Formula	Space group	System	Functional	Remark	Result
O segregated at the Σ9 (221)[1-10] symmetric tilt grain boundary in fcc Ir	-	one solute per 0.89 nm² of boundary area	DFT-PBEsol	the same calculation in r2SCAN missed its lab check	segregation energy at the preferred site with respect to the substitutional position in bulk Ir (negative = exothermic) -0.98 eV
uncovered (0001) face of ruthenium	-	band of the in-plane vibration of H bonded to three Ru (the lower in wavenumber of 2 such; one mode per cell) at the reacting site before the step Et* + H* → C2H6 (earlier: C2H6 dissociates at a bond to H), supercell cross-section 1.0 nm²	r2SCAN+rVV10	such values missed their lab check in r2SCAN+rVV10	ω_harm 799 cm^-1; harmonic wavenumber after deuteration (H → D) 566 cm^-1
P42/nmc-phase Hf0.5Zr0.5O2 whose cation sites are 3.12% Sr and whose O sites are 1.56% vacant, the vacancies compensating the dopant	-	lattice-matched to the polar phase's (001) plane under -1% biaxial strain, own minimum-energy orientation, cation disorder from a single Zr16Hf15SrO63 SQS	DFT-r2SCAN	not checked against measurements; the tetragonal cell is distorted, and is tetragonal only on average	average high-frequency dielectric constant ε∞ 4.83
beta-Si3N4	P63/m	As on N's site, charge -3, spin 1/2, on the N site with 3 Si at a mean 1.74 Å, about C1 symmetry	PBEsol on HSE06 geometries	this charge is never the stable one	total net spin on arsenic atoms 0.22 electrons; total net spin on nitrogen atoms 0.28 electrons; total net spin on silicon atoms 0.50 electrons